the CoFe (101̄0) surface (R3̄m) (5.0 Å film) was studied in MACE-MPA-0 (machine-learned potential), where its γ_surf equals 2.3 J m-2.
the NiCu₂ (110) surface (Fm3̄m) (9.4 Å film) was studied in r²SCAN, where its ⟨d_NN⟩ equals 2.324 Å, its z_max − z_min of the slab's atomic positions equals 7.810 Å and its shortest nearest-neighbor distance equals 2.303 Å.